{"formula": "niobium telluride Nb3Te4", "sg": "P6_3/m", "case": "(0001) face, 3.6-Å-thick slab", "xc": "DFT (PBEsol)", "WF [eV]": 4.26}
{"formula": "MnCo3 intermetallic", "sg": "Pmmm", "case": "(110) face, 8.1-Å-thick slab", "xc": "vdW-DF", "net magnetization [Bohr magnetons per atom]": 1.97}
{"formula": "ordered Mg0.5Zn0.5Sn0.5Ge0.5O3", "sg": "R3", "case": "Ag_Mg, 1 out of 4", "xc": "PET-OMat-S+D3(BJ) (machine-learned potential)", "ΔE_sub [eV]": 6.77}
{"formula": "AlB2-type titanium diboride (11-20) surface", "sg": "P6/mmm", "case": "9.1-Å-thick slab", "xc": "DFT (r2SCAN)", "WF [eV]": 4.62, "experimental value": "TiB2 (P6/mmm): work function 3.95 eV (Richardson constant 35 A/cm2/K2, thermionic emission)"}
{"formula": "ordered Sc0.6Al0.2In0.2N", "sg": "Imm2", "xc": "PET-OMat-S (machine-learned potential)", "ΔEf [eV per atom]": -1.29}
{"formula": "ordered Cd0.5Hg0.5S", "sg": "P3m1", "case": "P_S (next to 1 Cd and 3 Hg), 1 out of 18", "xc": "DFT (PBEsol)", "ΔE_sub [eV]": 1.55}
{"formula": "LaCu2 intermetallic", "sg": "P6/mmm", "case": "(10-11) face, 13.2-Å-thick slab", "xc": "PBE+D3(BJ)", "remark": "doubtful: it includes the strain energy of another functional's geometry", "surface energy [J/m²]": 1.35}
{"formula": "ordered Mg0.5Hg0.5S0.25Te0.75", "sg": "Pmm2", "xc": "DFT (LDA)", "calculated energy gap [eV]": 0.50}
{"formula": "O'3-NaNiO2", "sg": "C2/m", "xc": "vdW-DF-cx", "remark": "doubtful", "D(E) averaged from about 0.2 eV below to about 0.2 eV above EF [states/eV per atom]": 0.212, "spin polarization P close to the Fermi level [%]": 92.29}
{"formula": "WTe2 (tungsten(IV) telluride)", "case": "Sb_Te in a sheet, +1% in-plane biaxial strain, 12.5% Sb doping", "xc": "DFT (LDA)", "remark": "doubtful", "total spin moment per cell [μ_B]": 0.000, "maximum spin magnetic moment on a single atom [μ_B]": 0.000}
{"formula": "6R-calcium disilicide", "case": "La_Ca, 1 out of 8", "xc": "SCAN", "remark": "doubtful: it includes the strain energy of another functional's geometry", "ΔE_sub [eV]": -0.27}
{"formula": "Mg3La3TlGa2", "sg": "P-6", "xc": "DFT (PBE)", "calculated energy gap [eV]": 0.00}
{"formula": "lead tin iodide PbSnI4", "sg": "P2/m", "case": "two-dimensional crystal, 1-layer-thick film", "xc": "PBE+D3(BJ)", "calculated energy gap [eV]": 2.19}
{"formula": "VCr3O4Br4", "case": "two-dimensional crystal", "xc": "PBE+rVV10L+U", "IP [eV]": 6.15}
{"formula": "GeTe3S", "sg": "Cm", "xc": "rev-vdW-DF2", "avg. interlayer spacing [angstrom]": 11.41}
{"formula": "In3Se2S", "sg": "Cm", "case": "two-dimensional crystal, 1-layer-thick film", "xc": "rev-vdW-DF2", "remark": "doubtful: it includes the strain energy of another functional's geometry", "ΔEf [eV per atom]": -0.49}